When the reaction Ir(CH2CHCHCH2)Cp(g) + 47/2 N2O(g) → Ir(s) + 9 CO2(g) + 47/2 N2(g) + 11/2 H2O(g) is calculated with ωB97M(2) with measured sublimation enthalpies (remark: the same calculation in ωB97M-V missed its lab check), the reaction enthalpy at 298 K is -72.43 eV.
When the reaction Ru(acac)3(g) + 2 AlH3(N(CH3)3)(g) → Ru(s) + 2 AlH2(acac)(g) + Hacac(g) + 2 N(CH3)3(g) + 1/2 H2(g) (Hacac: acetylacetone (enol), acac: acetylacetonate) is calculated with ωB97M(2) with measured sublimation enthalpies (remark: the same calculation in ωB97M-V missed its lab check), the reaction enthalpy at 298 K is -3.09 eV.
We ran ωB97M-V with measured sublimation enthalpies on the reaction Mo(N(CH3)2)4(g) + 3 CH3CH2OH(g) → Mo(s) + HN(CH3)2(g) + 3 CH3CHO(g) + 3/2 C2H2(g) + 3 HCN(g) + 17/2 H2(g) (remark: this method missed its lab check) and found that its reaction enthalpy at 298 K is 8.75 eV.
When the reaction RhCl(PF3)2(g) + 1/2 H2O2(g) → Rh(s) + 2 PF3(g) + 1/2 O2(g) + HCl(g) is calculated with ωB97M-V with measured sublimation enthalpies (remark: this method missed its lab check), the reaction enthalpy at 298 K is 0.04 eV.